First-principles data

RbLi2I2Br [Imm2]
functional: DFT-r2SCAN
ion-clamped dielectric constant (r²SCAN): 2.83